Simulation summary

SevenNet-l3i5 (machine-learned potential) predicts that tetragonal Pb2ZrSnO6 in I4mm has a lowest optical phonon frequency at Γ (imaginary shown as negative) of -86.60 cm^-1.
PBE+D3(BJ) predicts that trigonal GeSSe in P3m1 (remark: doubtful) has a lowest optical phonon frequency at Γ (imaginary shown as negative) of 130.7 cm^-1.
GGA-PBE gives rhombohedral ordered Cd0.5Zn0.5S in R3m (at the lattice parameters of CdZnSe2) a lowest optical phonon frequency at Γ (imaginary shown as negative) of 60.01 cm^-1.
CHGNet 0.3.0 (machine-learned potential) predicts that Bi2FeAlO6 in P4/mmm has a lowest optical phonon frequency at Γ (imaginary shown as negative) of -226.0 cm^-1.
GGA-PBEsol predicts that CuAu-ordered In0.5Ga0.5Sb in P-4m2 (uniaxially strained by +1% along [110]) has a lowest optical phonon frequency at Γ (imaginary shown as negative) of 41.72 cm^-1.
GGA-PBE gives rhombohedral CdHgSeTe in R3m a lowest optical phonon frequency at Γ (imaginary shown as negative) of 26.94 cm^-1.
PBE+D3(BJ) gives hexagonal tungsten disulfide (WS2) in P6_3/mmc (+1.6% biaxial strain in (0001), no Poisson relaxation) a lowest optical phonon frequency at Γ (imaginary shown as negative) of 28.18 cm^-1 and an ε_∞ (isotropic average) of 11.70. Measurements on unstrained WS2 (3R, R3m) find an electronic permittivity of 6.8 (along c, from reflectance at 0.83 um, at liquid-nitrogen temperature).
MACE-MPA-0 (machine-learned potential) gives Nb3VC2 in P3m1 a lowest optical phonon frequency at Γ (imaginary shown as negative) of 63.40 cm^-1.
PBE+D3(BJ) predicts that ZnSn3O4 in I4mm (-2% uniaxial strain along [001]) has a lowest optical phonon frequency at Γ (imaginary shown as negative) of 76.93 cm^-1, an ε_∞ (isotropic average) of 7.712 and an orientationally averaged refractive index in the long-wavelength limit of 2.777.
PET-OMat-S (machine-learned potential) predicts that PtPdFe2 in P4mm has a lowest optical phonon frequency at Γ (imaginary shown as negative) of 80.73 cm^-1.
EAM (force field) gives monoclinic AlW7 in P2/m a lowest optical phonon frequency at Γ (imaginary shown as negative) of 84.40 cm^-1.
PET-MAD-S 1.6 (machine-learned potential) gives rhombohedral CaZnPI in R3m a lowest optical phonon frequency at Γ (imaginary shown as negative) of 70.35 cm^-1.
SevenNet-0 (machine-learned potential) predicts that LiCuF2 in P4/mmm (remark: doubtful: it relaxed to a cell whose proportions differ from the given one's by over 8%) has a lowest optical phonon frequency at Γ (imaginary shown as negative) of 83.42 cm^-1.
r²SCAN gives cubic cesium hexafluoroaluminate (uniaxially strained by +1% along [111]) a lowest optical phonon frequency at Γ (imaginary shown as negative) of -34.73 cm^-1, an ε_∞ (isotropic average) of 2.207, an orientationally averaged refractive index in the long-wavelength limit of 1.486 and a Δn (n_e − n_o) of -0.001.
GGA-PBE gives Rb2TaNbO6 in P4/mmm a lowest optical phonon frequency at Γ (imaginary shown as negative) of -277.4 cm^-1.
GGA-PBEsol gives tetragonal PbTiO3 in P4mm (+1% biaxial strain in the (001) plane) a lowest optical phonon frequency at Γ (imaginary shown as negative) of 73.65 cm^-1, an ε_∞ (isotropic average) of 7.385 and an orientationally averaged refractive index in the long-wavelength limit of 2.717. Measurements on unstrained PbTiO3 (P4mm) find an electronic permittivity of 6.25 and a refractive index of 2.668 (ceramic, at 633 nm).